compound & case & functional & remark & lowest formation energy of an interfacial Ir vacancy (against bulk Ir) [eV] & lowest formation energy of an interfacial Ir interstitial (against bulk Ir) [eV] \\
\hline
the coincidence interface of Ir(111) with two sheets of graphene & matched at 13:16 surface cells, rotated by 13.9°, graphene strained by -0.5% and -0.5% & r2SCAN+rVV10 & an idealized interface & 1.24 & 1.09 \\
coincidence interface of Ir(111) with N-terminated wurtzite AlN(000-1) & matched at 4:3 surface cells, rotated by 30°, AlN strained by 1% and 1% & DFT-r2SCAN & an idealized interface & 1.85 & 0.6 \\